PBEsol+U predicts that trigonal Be2PbZnTe4 in #156 (in the unit cell of Be2HgZnTe4) has a wavenumber of the lowest-lying optical phonon at the Brillouin zone centre (negative if imaginary) of -28.37 cm⁻¹.